First-principles data

When a 3-atom Ru cluster on TiN(111), with a full layer of NH in the places of the next N (lowest form found, unreacted with the surface) is calculated with r2SCAN+rVV10 (remark: this method missed its lab check; a much lower form counts as reacted only by a slightly stretched bond; the intact adatom is only metastable; rests on an intact structure that is metastable against reacting with the surface; an idealized termination), the binding energy per atom against isolated adatoms (positive if bound) is 0.25 eV and the energy to detach one atom as an isolated adatom is 1.00 eV.
When a 5-atom Sn cluster on Si(111), with one H on each top Si atom (lowest form found, unreacted with the surface) is calculated with DFT-PBEsol (remark: the same calculation in r2SCAN+rVV10 missed its lab check; the intact adatom is only metastable; rests on an intact structure that is metastable against reacting with the surface), the binding energy per atom against isolated adatoms (positive if bound) is 1.66 eV and the energy to detach one atom as an isolated adatom is 2.41 eV.